At the r2SCAN+rVV10 level, a neutral oxygen vacancy defect (site 4 of 4) in CdSn<sub>5</sub>O<sub>6</sub> in Pmm2 (24-atom supercell, referenced to the pure elements) (remark: doubtful: it includes the strain energy of another functional's geometry) shows a defect formation energy of 3.67 eV.

At the DFT (PBE) level, a neutral As-on-Ga antisite in GaAlAsSb in R3m (28-atom cell, from the pure elements) (remark: doubtful: it includes the strain energy of another functional's geometry) shows a defect formation energy of 1.51 eV.

According to DFT-LDA, a neutral carbon-on-silicon antisite defect in 3C-SiC in F-43m (supercell of 54 atoms, under carbon-rich conditions) (remark: doubtful: it includes the strain energy of another functional's geometry) has a defect formation energy of 3.34 eV.

According to MACE-MPA-0+D3(BJ) (machine-learned potential), the neutral magnesium self-interstitial in MgZn<sub>2</sub>O<sub>3</sub> in P3m1 (24-atom supercell under +0.75% (0001) biaxial strain ({111} of the parent cubic lattice), pure-element chemical potentials) has a defect formation energy of 1.10 eV.

At the PET-OMat-S+D3(BJ) (machine-learned potential) level, a neutral tin vacancy defect in SnSiC<sub>2</sub> in P6<sub>3</sub>mc (32-atom supercell, referenced to the pure elements) shows a defect formation energy of 5.45 eV.

At the revPBE level, the neutral silicon self-interstitial in diamond cubic Si in Fd-3m (54-atom supercell, referenced to the pure elements) (remark: doubtful: it includes the strain energy of another functional's geometry) shows a defect formation energy of 3.67 eV.

According to DFT (PBEsol), neutral oxygen at an interstitial site in B<sub>6</sub>PN<sub>5</sub> in P31m (36-atom supercell, referenced to the pure elements) has a defect formation energy of 3.33 eV.

At the r2SCAN meta-GGA level, a neutral selenium vacancy defect (site 3 of 3) in TiSn<sub>2</sub>S<sub>3</sub>Se<sub>3</sub> in P3m1 (36-atom supercell, referenced to the pure elements) (remark: doubtful: it includes the strain energy of another functional's geometry) shows a defect formation energy of 1.46 eV.

At the MACE-MPA-0 (machine-learned potential) level, a neutral Al-on-Ru antisite in RuNiAl2 in P4/mmm (32-atom cell, from the pure elements) shows a defect formation energy of 1.56 eV.

According to DFT (PBEsol), a neutral hafnium vacancy defect in CrTiHfN<sub>3</sub> in Imm2 (30-atom supercell, referenced to the pure elements) (remark: doubtful: it includes the strain energy of another functional's geometry) has a defect formation energy of 3.77 eV.

According to PBE+D3(BJ), a neutral molybdenum vacancy defect (site 3 of 3) in WMo<sub>3</sub>S<sub>8</sub> in Pmm2 (24-atom supercell, referenced to the pure elements) has a defect formation energy of 6.94 eV.

At the DFT (PBEsol) level, a neutral Al-on-P antisite in In2Al2N3P in Cm (32-atom cell, from the pure elements) shows a defect formation energy of 3.95 eV.